DFT results

the reaction CH3O* → HCHO* + H* on Ru(10-15) by r2SCAN+rVV10//rev-vdW-DF2 (remark: the same calculation in rev-vdW-DF2 missed its lab check) => activation energy (E_a) relative to the adsorbed reactant state 0.52 eV
Si(CH3)(OH)* → SiCH3* + OH* on Mo(110) by RPBE//rev-vdW-DF2 => activation energy (E_a) relative to the adsorbed reactant state 0.19 eV
CH2CCCHCHCHCO* dissociation to CH2CCCHCHCHC* + O* at the (211) surface of rhodium by rev-vdW-DF2 (remark: this method missed its lab check) => activation energy (E_a) relative to the adsorbed reactant state 0.86 eV
dissociation of adsorbed CH2C into adsorbed CHC and adsorbed H on the Si-terminated (021) surface of C49-TiSi2 (indexed with a < c < b) by optB88-vdW//rev-vdW-DF2 (remark: the same calculation in rev-vdW-DF2 missed its lab check) => activation energy (E_a) relative to the adsorbed reactant state 0.80 eV
Ir(CH2CHCCH2)* → Ir* + CH2CHCCH2* on the Ir(211) surface by rev-vdW-DF2 (remark: this method missed its lab check; the saddle is mainly another motion than the bond's breaking) => activation energy (E_a) relative to the adsorbed reactant state 0.99 eV
the reaction (CH3)3CNH2* → CH3C(CH2)(CH3)NH2* + H* on Cu(111) by r2SCAN+rVV10//rev-vdW-DF2 (remark: the same calculation in rev-vdW-DF2 missed its lab check) => activation energy (E_a) relative to the adsorbed reactant state 1.42 eV, TS energy vs. gas-phase reactant 0.29 eV
dissociation of adsorbed CH2OH to adsorbed CH2 and OH on N-terminated ε-TaN(10-11) by optB88-vdW//rev-vdW-DF2 (remark: the same calculation in rev-vdW-DF2 missed its lab check) => activation energy (E_a) relative to the adsorbed reactant state 0.37 eV
hydrogen loss from adsorbed Si3H8 (Si3H8* → SiH3SiH2SiH2* + H*) on the Mo/Si-terminated (110) slab of tetragonal MoSi2 by r2SCAN+rVV10//rev-vdW-DF2 (remark: the same calculation in rev-vdW-DF2 missed its lab check; an adsorbate has partly split; it probably has a faster way to split) => activation energy (E_a) relative to the adsorbed reactant state 1.02 eV
decomposition of adsorbed SiH3OC(CH3)(CHC(CH3)(O)) to adsorbed SiH2OC(CH3)(CHC(CH3)(O)) and adsorbed H on the Ru/Si-terminated (110) face of RuSi in the CsCl structure by rev-vdW-DF2 (remark: this method missed its lab check; a lower, chelated state may have been missed; it probably has a faster way to split) => activation energy (E_a) relative to the adsorbed reactant state 0.28 eV